BaNiO2 (No. 63), biaxially strained by +2.4% in the (100) plane by r2SCAN -> direction-averaged in-plane stress σ<sub>ip</sub> (positive for tension) 4.130 GPa
CoMnRhSi (No. 216), -2% isotropic strain within the (001) plane by r2SCAN -> direction-averaged in-plane stress σ<sub>ip</sub> (positive for tension) -5.954 GPa
CuNa<sub>2</sub>S<sub>4</sub>Sb (No. 38), +3% isotropic strain within the (001) plane by PBEsol -> direction-averaged in-plane stress σ<sub>ip</sub> (positive for tension) 0.886 GPa
CoRu5Sn6 (C2/m), -2.4% biaxial strain in the (001) plane by HSE06 (remark: doubtful) -> direction-averaged in-plane stress σ<sub>ip</sub> (positive for tension) -5.001 GPa